Computed values

When La₂ScRhZn₂ (No. 139) is calculated with HSE06 (remark: doubtful: the cell and its end members may not have kept one structure), the alloy formation enthalpy from the P4/mmm parent compounds Sc₃RhZn₂ and La₃RhZn₂ is 78.79 meV/atom.